DFT results

Pb₃(CN₂)S₂ in C2/m by r2SCAN+rVV10 -> cell volume per atom 21.6 Å^3/atom
NaZnScSe₃ (sodium zinc scandium selenide) in R3m by r²SCAN -> total magnetic moment per atom 0.00 μB per atom
CaHgCl₄ (calcium mercury chloride) in P1̄ by HSE -> calculated minimum direct energy gap 4.19 eV
Rb-Na-Bi compound Rb₄NaBi₂ in R3̄m by r2SCAN+rVV10 -> enthalpy of formation -0.48 eV/atom
Sc₆TlPbC₂ (scandium thallium lead carbide) in Fm3̄m by r2SCAN with the coupling to phonons -> electronic specific heat coefficient γ calculated with r2SCAN 11.12 mJ/(mol K²)
NaMgSb (sodium magnesium antimonide) in P4/nmm by r2SCAN+rVV10 with independent particles and HSE06's gap -> independent-particle electronic dielectric constant 8.30, difference in optical absorption threshold between polarizations 0.34 eV, theoretical maximum solar cell efficiency for a film 500 nm thick 17.5 %, absorption coefficient at 589 nm 1.25 per μm
KTi2As2H in P4/mmm by r2SCAN+rVV10 (remark: the magnetic order is undecided) -> total magnetic moment per atom 0.13 μB per atom
Th-Sn compound Th₂Sn in P6₃/mmc by r²SCAN -> cell volume per atom 30.1 Å^3/atom
Pb₂TeO₅ in C2/c by r²SCAN -> high-frequency dielectric constant ε∞ (r2SCAN) 5.32
Y₂MgCBr₄ in P3̄m1 by r2SCAN+rVV10 -> total magnetic moment per atom 0.00 μB per atom
SrF (strontium fluoride) in P4/nmm by vdW-DF3-opt2 -> ρ 3.34 g/cm³, decomposition energy ΔEd (compound minus competing phases) 57 meV per atom, N(EF) 0.35 per eV per atom
YRhGeH2 in P63/mmc by r²SCAN -> r2SCAN plasma frequency 4.79 eV, r2SCAN square-wire resistivity ρ (w = 8 nm, T = 300 K) 46.0 μΩ cm, electrical resistivity due to phonon scattering at 77 K, calculated with Ziman's formula and the r2SCAN functional 7.03 μΩ cm, temperature coefficient of resistivity (TCR) due to electron-phonon scattering at 300 K 0.369 % per K, Drude mean free time of electrons at 300 K from the r2SCAN functional 5.4 fs, resistivity ratio of the least conductive to the most conductive direction at the r2SCAN level 1.58
GaOF in Pmn21 by r²SCAN -> total magnetic moment per atom 0.00 μB per atom
Ac₂CdSe₄ (actinium cadmium selenide) in Fd3̄m by r2SCAN+rVV10 -> cell volume per atom 34.5 Å^3/atom
Lu-Zn compound LuZn₁₂ in I4/mmm by r²SCAN -> shear elastic modulus 60 GPa, Young's modulus E 149 GPa
MgSc₂S₄ (magnesium scandium sulfide) in P3̄m1 by r²SCAN -> average sound velocity vm 3.16 km/s, maximum sound velocity over all directions 6.73 km/s, minimum acoustic velocity v_min over all propagation directions 1.85 km/s, polycrystalline acoustic impedance 14.8 MRayl, amorphous limit of the lattice thermal conductivity at 300 K from the Cahill model 0.74 W/(m K)